Computed values

AlPO4 (I-4), -2.25% biaxial strain in the (001) plane, other dimensions held | DFT-PBEsol (remark: doubtful) | hole mass (harmonic mean over directions) 5.911 m_e
Sn3GeO8 (I-42m), -1.2% biaxial strain in the (001) plane | DFT-PBEsol | volume 10.7 Å³/atom
MnFePt2Ni4 (Pmmm) | DFT (LDA) | net magnetic moment 1.12 μB/atom
AgFe6VO12 (P-1, #2) | PBE+U | lattice constant a 6.460 Å | lattice constant b 6.462 Å | lattice constant c 6.498 Å
CdZnGe2O6 (R3, #146) | HSE06+D3(BJ) | calculated smallest direct gap 3.506 eV
ordered Sn0.2Si0.8C (R3m, #160), under biaxial strain of +1.5% in the (10-10) plane, other dimensions fixed | PBE+D3(BJ) | hole mass (harmonic mean over directions) 0.570 m_e
cubic SrZrO3 (Pm-3m) | SCAN | calculated smallest direct gap 4.275 eV
YRu2Si2 (I4/mmm) | DFT-PBEsol | volume 16.3 Å³/atom
HfSSe (P3m1), at 2 GPa | DFT-r2SCAN | calculated smallest direct gap 1.798 eV
HfSi2O6 (C222, #21) | DFT-PBE | mean electron effective mass 0.58 m_e
ScBN2 (Pmm2) | vdW-DF2 | calculated smallest direct gap 0.832 eV
Ta4NbN5 (P-6m2) | PET-OMat-S (machine-learned potential) | formation energy -1.19 eV/atom
In2AlSb3 (P3m1) | DFT-PBEsol | volume 32.6 Å³/atom
ordered Pt2Ge0.75Si0.25 (Pmm2, #25) | MACE-MPA-0 (machine-learned potential) (remark: doubtful: it relaxed to a cell whose proportions differ from the given one's by over 8%) | formation energy -0.32 eV/atom
Ag2PdCoF7 (Imma, #74) | PBE+U | net magnetic moment 0.25 μB/atom
SnGe (P63mc) | DFT-PBEsol | volume 28.4 Å³/atom
Ga6N5P (Cm) | PET-OMat-S (machine-learned potential) | volume 13.1 Å³/atom
CoPt3Si8 (Cmmm), +3% uniaxial strain along [001] | DFT-PBE | lattice constant a 8.060 Å | lattice constant b 11.25 Å | lattice constant c 4.109 Å | density 7.747 g/cm³ | mean distance to the nearest neighbour 2.401 Å | shortest distance from Si to its first shell of neighbours 2.327 Å
MnZnPBr (R3m, #160) | rev-vdW-DF2 | calculated band gap 0.00 eV
Ti2Ta2NbCo5 (P4/mmm, #123), (110)-plane biaxial strain: +3% | DFT-PBEsol (remark: doubtful) | energy relative to the unstrained cell 10.62 meV/atom
Al3PAs2 (Imm2), -1.5% uniaxial strain along [010] | PBE+D3 | volume 22.3 Å³/atom
HfW (Pm-3m, #221), (110)-plane biaxial strain: +1.6% | PET-OMAD-S (machine-learned potential) | volume 18.1 Å³/atom
ordered Mo0.5W0.5S2, 2D form, +6% equibiaxial in-plane strain | DFT-HSE06 | ionization energy 5.94 eV
NbWSe4 (P-6m2, #187), (0001)-plane biaxial strain: -3.6% | DFT (LDA) | lowest optical phonon at the zone centre (negative if imaginary) 29.33 cm⁻¹